* amorphous InGaZnO4 (cooled at 3 K/ps), Zn atom (bonded to 4 O and 1 H; to 4 O without the defect; 1.74 Å from the defect) at an O vacancy holding one H (charge +1; as H on metal; the missing O was bonded to 1 In, 1 Ga and 2 Zn; nearest metals Zn at 1.7 Å, Zn at 1.8 Å, Ga at 2.1 Å, In at 3.0 Å and Zn at 3.2 Å): HSE06 on r2SCAN geometries (remark: such values missed their lab check; a learned potential made the glass; includes a lasting rearrangement of the glass) QCC C_Q for Zn-67 20.3 MHz